compound; space group; case; theory; remark; result
NbCo3Al2; P4/mmm, #123; point defect Cd_Al, 1/8 substitution; r2SCAN meta-GGA; -; "lattice constant a 2.807 Å; lattice constant c 9.462 Å; mean distance from the doped site to its 8 nearest neighbours 2.545 Å; change in volume per atom 2.463 %"
Ni4Zn; I4/m, #87; (110) surface, film thickness 11.7 Å; HSE06 hybrid DFT; doubtful: the cells may be in different spin or electronic states, so their differences needn't come from the stated change; magnetic moment 0.60 μB per atom
TiAlN; I-4m2, #119; point defect Zr_Ti, 1/10 substitution; DFT-LDA; -; density of states within about 0.4 eV of the Fermi level 0.546 states/eV per atom
CoPt3; P4/mmm, #123; (110) surface, film thickness 7.7 Å; mTASK; -; work function 4.90 eV
SrAuP; P213, #198; -; SevenNet-0 (machine-learned potential); -; formation energy -0.89 eV per atom
V5Au; Cmmm, #65; -; WC; -; density of states within about 0.4 eV of the Fermi level 1.037 states/eV per atom
ZrNi4Ga; F-43m, #216; point defect V_Ga^0, 24-site supercell; r²SCAN-L; -; density of states within about 0.4 eV of the Fermi level 0.836 states/eV per atom
TiNb2TaCo4Si4; Pmm2; -; HISS; -; density of states within about 0.4 eV of the Fermi level 0.466 states/eV per atom
K2P3; Fddd; Sr substituting for K (8-fold site), 1 in 16; HSE06 hybrid DFT; -; "theoretical widest gap near the Fermi level 1.200 eV; theoretical gap between filled and empty levels 0.000 eV"
TaW; P-1; Zr substituting for Ta (site 3 of 4), 1 in 16; r2SCAN meta-GGA; -; density of states within about 0.4 eV of the Fermi level 0.712 states/eV per atom
Ni2AgAl3; P3m1, #156; point defect Ni_Ag^0, pure-element reservoirs, 24-atom supercell; DFT (PBEsol); -; formation energy -0.13 eV
In3GaTeSe3; Cm, #8; point defect Br_Te (next to 3 In), 1/6 substitution; HSE06+D3(BJ); -; "theoretical widest gap near the Fermi level 0.783 eV; theoretical gap between filled and empty levels 0.000 eV"